First-principles data

crystal, symmetry, system, method, remark, ¹⁷O A_iso [MHz], anisotropic part b of the ¹⁷O hyperfine interaction (A∥ = a_iso + 2b) [MHz]
rutile SnO₂, "P4₂/mnm, No. 136", "Cd on the Sn site, charge -1, spin 1/2, about C2h symmetry, nucleus: O with 2 Sn at 2.01 Å and 1 Cd at 2.16 Å, 3.05 Å from the atom with the most spin, mean of 2 alike", r2SCAN on HSE06 geometries, in a test radical the isotropic part was over 25% off the all-electron value, -22.8, -13.8